First-principles data

Compound & Symmetry & System & Theory & Result \\
\hline
monoclinic HfO2 & P2_1/c, No. 14 & nitrogen dopant on an oxygen site next to a scandium dopant on a hafnium site, charge +1, spin 1/2, on the O site with 3 Hf at a mean 2.08 Å, about C1 symmetry, nucleus: Hf with 6 O at 2.05 to 2.24 Å and 1 N at 2.22 Å, 2.22 Å from the atom with the most spin & HSE06 & integrated spin magnetization in the atom's Voronoi volume -0.004 electrons; atomic p spin population ρp (PAW sphere) -0.001 electrons; d-orbital spin population in the atom's PAW sphere -0.006 electrons \\
3C-SiC & F-43m, No. 216 & nitrogen dopant on a carbon site next to a silicon monovacancy, 3C polytype, charge -1, spin 1, about C3v symmetry, nucleus: Si with 4 C at 1.87 to 1.89 Å, 4.64 Å from the atom with the most spin, mean of 3 alike & DD-PBE0 on HSE06 geometries & integrated spin magnetization in the atom's Voronoi volume 0.004 electrons \\